DFT results

r2SCAN+rVV10 gives AuHgAgS2 (C2/c) a formation energy from the elements of -0.2 eV/atom.
DFT-r2SCAN predicts that Na2S2O7 (P-1) has an ω_max(Γ) without LO-TO splitting of 1299 cm⁻¹, a Raman shift of the strongest line from 120 to 400 cm⁻¹ of 339 cm⁻¹, a Raman efficiency of the most intense line between 120 and 400 cm⁻¹ of 20.2 10⁻⁹ per cm and steradian, a Raman efficiency summed over all non-longitudinal modes between 120 and 400 cm⁻¹ of 52.6 10⁻⁹ per cm and steradian and a fraction of the full spectrum's integrated Raman intensity due to the strongest line from 120 to 400 cm⁻¹ of 11 %.
DFT-HSE06 predicts that SiCH2Cl2 (Cc) has a computed direct band gap of 7.06 eV.
DFT-r2SCAN gives AlIr3Sc2 (P-3m1) a formation energy from the elements of -1.1 eV/atom.
DFT-r2SCAN gives Be2LiK3F8 (P-3m1) a formation energy from the elements of -3.3 eV/atom.
r2SCAN, harmonic predicts that GaAg2Te2Br (I-4m2) (element: Ag) has a lowest zone-centre optical mode frequency calculated with r2SCAN (negative if imaginary) of 23 cm⁻¹, a highest optical phonon frequency at the Gamma point calculated with r2SCAN without LO/TO splitting of 226 cm⁻¹, a r2SCAN minimum phonon frequency ω_min over cell-doubling modes (< 0 if imaginary) of 15 cm⁻¹, a softest unstable phonon frequency calculated with the r2SCAN functional (negative, or 0 if there is none) of 0 cm⁻¹, an ω_max (r2SCAN) of 230 cm⁻¹ and a mode-averaged phonon frequency ω_avg from the r2SCAN meta-GGA of 102 cm⁻¹.
In experiments on Bi2Te3 (R-3m), the density is 7.73 g/cm³ (298 K). optB86b-vdW predicts that rhombohedral Bi2Te3 has a density of 7.59 g/cm^3.
r2SCAN+rVV10 predicts that elpasolite Cs2NaLaCl6 (Fm-3m) has a wavenumber of the softest optical phonon of -31 cm⁻¹ and a highest vibrational frequency of 295 cm⁻¹.
isotropic Eliashberg theory in PBEsol predicts that L12 In3Th has an isotropic Eliashberg Tc of 0.0 K.
DFT-r2SCAN gives LiZnP (F-43m) a density of 3.69 g/cm^3 and an E_hull (compound itself excluded from the hull) of -132 meV atom⁻¹.
r2SCAN+rVV10 predicts that ZrSe2S (P21/m) has a m*_DOS,e of 1.16 m_e, a minimum directional electron effective mass of 0.12 m_e, an effective electron mass mn* in the direction of largest mass of 4.85 m_e, an energy of the next band above the CBM at the same k-point, relative to the CBM of 0.30 eV, a m*_DOS,h of 3.80 m_e and a mh* along the lightest direction of 0.53 m_e.
DFT-r2SCAN predicts that KNa3(SO4)2 (P-3) has a cell volume per atom of 13 Å³/atom.